Calculated properties

GaAs, Ga on the As site complexed with Ga on the As site, charge -1, spin 1/2, about C1 symmetry, nucleus: As with 4 Ga at 2.45 to 2.49 Å, 4.14 Å from the atom with the most spin
functional: DD-PBE0 on HSE06 geometries
remark: sensitive to the k-mesh; the sign means little, as η is near 1
arsenic-75 quadrupolar coupling constant CQ: -17.6 MHz